Calculated properties

With N12, we obtain for the (101) surface of Hf5VRu4 in P4/mmm (12.6 Å film) (remark: not the ground state; doubtful) a workfunction of 3.45 eV. Calculations on a neutral cobalt-site vacancy in tetragonal CoK5SeO2 in P4/mmm (simulation box of 36 atoms) with EV93 yield a net spin magnetization integrated over the cell of 7.001 μ_B and a largest single-site spin moment (m_max) of 1.955 μ_B. Calculations on Ge substituting for Sn in BaAu2Sn in P63/mmc (1 in 8) with DFT (PBEsol) yield a substitutional energy of 0.39 eV. With r2SCAN+SOC, we obtain for rhombohedral Sc2SbS in R3m an E_form of -1.53 eV per atom. With DFT (r2SCAN), we obtain for monoclinic In2CaBa2Sb4 in C2/m (remark: doubtful) a DOS within ~0.4 eV of EF of 0.229 states/eV per atom. Calculations on a neutral germanium-site vacancy (site 2 of 2) in monoclinic GeSiC3 in Cm (50-atom supercell, referenced to the pure elements) with PET-MAD-S 1.6 (machine-learned potential) yield an E_form of -0.80 eV. Calculations on orthorhombic Sr2RbCsCl6 in Cmmm with DFT (PBEsol) yield a ⟨ε∞⟩ of 2.643 and an orientationally averaged refractive index in the long-wavelength limit of 1.626. Calculations on the (11-20) surface of rhombohedral Ga2AgAu4La in R-3m (t_film = 6.7 Å) with DFT (PBEsol) yield a theoretical band gap of 0.00 eV. Calculations on monoclinic In5N2PAs2 in Cm with DFT (r2SCAN) yield a DOS within ~0.4 eV of EF of 0.083 states/eV per atom. Calculations on the (010) surface of orthorhombic Al5PAsSb3 in Imm2 (t_film = 8.4 Å) with SG4 (remark: doubtful: it includes the strain energy of another functional's geometry) yield a specific surface energy of 0.65 J m-2. Calculations on the (110) surface of tetragonal Zn4PtY5 in P4/mmm (t_film = 7.5 Å) with DFT (PBEsol) yield a DOS within ~0.2 eV of EF of 0.933 states/eV per atom. Calculations on Ga5AlN3As3 in P31m with hybrid DFT (HSE06) (remark: doubtful: it includes the strain energy of another functional's geometry) yield an E_form of -0.20 eV per atom. Calculations on a 2D sheet of rhombohedral AlCl3 in R-3 (3 layers thick) with HSE06+D3 (remark: doubtful) yield a harmonic average of the effective mass of holes over crystal directions of 1.989 m_e. With DFT (r2SCAN), we obtain for a neutral gallium-site vacancy (site 1 of 2) in orthorhombic AlGa3P2Sb2 in Cmm2 (simulation box of 32 atoms) an average outward displacement of the defect's nearest neighbors of -0.221 Å and a maximum host-atom displacement of 0.492 Å. With vdW-DF-cx, we obtain for TiAuZnAl in P2/m a DOS within ~0.4 eV of EF of 0.612 states/eV per atom. Calculations on the (100) surface of tetragonal MoZr2Ge2 in P4/mbm (t_film = 13.6 Å) with hybrid DFT (HSE06) yield a workfunction of 3.94 eV.